crystal  space group  functional  formation energy [eV atom⁻¹]
Hf$_{5}$Li$_{2}$B$_{8}$  P$\bar{3}$m1  PBEsol  -0.81